Computed values

When a surface Hf atom (bonded to 7 O and F; 5.5 Å below the adsorbate-free surface's top heavy atom) beside intact adsorbed HfI4 on surface-fluorinated (-111)-oriented monoclinic HfO2 (fluorine areal density 18.3 nm⁻²) (adsorbate coverage of 0.76 per nm²) is calculated with r2SCAN+rVV10 (remark: the surface is metastable, as it has a lower form; at best metastable, as a reacted form is lower; a bond of the surface opens), the shortest Hf-O bond distance is 2.05 Å, the largest bond length d(Hf–O) is 2.23 Å and the Hf–F bond length is 2.55 Å.